Formula & Case & Functional & Remark & Result \\
\hline
dissociation of adsorbed NH into adsorbed H and N on NH-covered Ru(0001) (precoverage 5.9 nm⁻²) & surface cell area 1.02 nm² & rev-vdW-DF2 & - & N-H bond length in the transition state (breaking bond) 1.50 Å; absolute value of the transition-state imaginary frequency, frozen slab 1103 cm-1; Bader charge on the adsorbate in the transition state (net) -0.75 e; zero-point vibrational energy correction to the forward reaction barrier -0.16 eV \\
dissociation of adsorbed Ti(NH)Br into adsorbed TiNBr and H on the N/Ti-terminated TiN(100) surface & - & rev-vdW-DF2 & the barrier may be too low, as DFT didn't follow the whole path & N-H bond length in the transition state (breaking bond) 1.44 Å; absolute value of the transition-state imaginary frequency, frozen slab 1209 cm-1; Bader charge on the adsorbate in the transition state (net) -0.56 e; zero-point vibrational energy correction to the forward reaction barrier -0.10 eV \\
loss of one H atom from adsorbed CHNH to the Ir(111) surface, leaving HCN* and H* & - & rev-vdW-DF2 & - & N-H bond length in the transition state (breaking bond) 1.41 Å; absolute value of the transition-state imaginary frequency, frozen slab 1431 cm-1; Bader charge on the adsorbate in the transition state (net) -0.35 e; zero-point vibrational energy correction to the forward reaction barrier -0.22 eV \\
loss of one H atom from adsorbed NH2N to the Mo(111) surface, leaving NHN* and H* & - & rev-vdW-DF2 & - & N-H bond length in the transition state (breaking bond) 1.35 Å; absolute value of the transition-state imaginary frequency, frozen slab 1248 cm-1; Bader charge on the adsorbate in the transition state (net) -1.06 e; zero-point vibrational energy correction to the forward reaction barrier -0.21 eV \\
splitting of surface-bound Mo(NH) into surface-bound MoN and one hydrogen adatom on the (001) face of beta-Mo2N terminated by molybdenum and nitrogen & - & rev-vdW-DF2 & - & N-H bond length in the transition state (breaking bond) 1.45 Å; absolute value of the transition-state imaginary frequency, frozen slab 1259 cm-1; Bader charge on the adsorbate in the transition state (net) -0.45 e; zero-point vibrational energy correction to the forward reaction barrier -0.14 eV \\
reaction of adsorbed NH3 with adsorbed O to give adsorbed NH2 and OH on the Si-terminated hexagonal MoSi2(10-11) surface & - & rev-vdW-DF2 & - & N-H bond length in the transition state (breaking bond) 1.34 Å; forming H-O bond distance at the TS 1.20 Å; absolute value of the transition-state imaginary frequency, frozen slab 869 cm-1; Bader charge on the adsorbate in the transition state (net) -1.50 e; zero-point vibrational energy correction to the forward reaction barrier -0.13 eV \\
the reaction Ta(CH3O)3(NH)* → Ta(CH3O)3N* + H* on N-terminated ε-TaN(10-11) & - & rev-vdW-DF2 & - & N-H bond length in the transition state (breaking bond) 1.45 Å; absolute value of the transition-state imaginary frequency, frozen slab 1376 cm-1; Bader charge on the adsorbate in the transition state (net) -0.88 e; zero-point vibrational energy correction to the forward reaction barrier -0.16 eV \\
reaction HMe-amd* → Me-amd* + H* on Cu(111) & HMe-amd: N,N'-dimethylacetamidine, Me-amd: N,N'-dimethylacetamidinate & rev-vdW-DF2 & - & N-H bond length in the transition state (breaking bond) 1.51 Å; absolute value of the transition-state imaginary frequency, frozen slab 1122 cm-1; Bader charge on the adsorbate in the transition state (net) -0.34 e; zero-point vibrational energy correction to the forward reaction barrier -0.20 eV \\
surface step NH2* + O* → NH* + OH* on γ-TiAl(110) terminated by Al & - & rev-vdW-DF2 & the saddle has no imaginary mode on a rigid slab & N-H bond length in the transition state (breaking bond) 1.55 Å; forming H-O bond distance at the TS 1.06 Å; Bader charge on the adsorbate in the transition state (net) -2.44 e; zero-point vibrational energy correction to the forward reaction barrier -0.10 eV \\
NH* → H* + N* on Si-terminated TaSi2(10-12) & - & rev-vdW-DF2 & - & N-H bond length in the transition state (breaking bond) 1.50 Å; absolute value of the transition-state imaginary frequency, frozen slab 1436 cm-1; Bader charge on the adsorbate in the transition state (net) -1.61 e; zero-point vibrational energy correction to the forward reaction barrier -0.18 eV \\
CHCHNH2* → CHCHNH* + H* on the Si-terminated NiSi2(111) surface & - & rev-vdW-DF2 & - & N-H bond length in the transition state (breaking bond) 1.46 Å; absolute value of the transition-state imaginary frequency, frozen slab 1301 cm-1; Bader charge on the adsorbate in the transition state (net) -1.17 e; zero-point vibrational energy correction to the forward reaction barrier -0.16 eV \\
CH2C(CH2)NH2* → CH2C(CH2)NH* + H* on the Si-terminated CoSi2(111) surface & - & rev-vdW-DF2 & - & N-H bond length in the transition state (breaking bond) 1.50 Å; absolute value of the transition-state imaginary frequency, frozen slab 1173 cm-1; Bader charge on the adsorbate in the transition state (net) -1.03 e; zero-point vibrational energy correction to the forward reaction barrier -0.21 eV \\
the reaction NH2* → NH* + H* on Rh(111) precovered with 7.9 NH per nm² & 1.01 nm² cell & rev-vdW-DF2 & the barrier may be too high, as the path starts above the reactants' lowest state & N-H bond length in the transition state (breaking bond) 1.42 Å; absolute value of the transition-state imaginary frequency, frozen slab 1079 cm-1; Bader charge on the adsorbate in the transition state (net) -0.42 e; zero-point vibrational energy correction to the forward reaction barrier -0.17 eV \\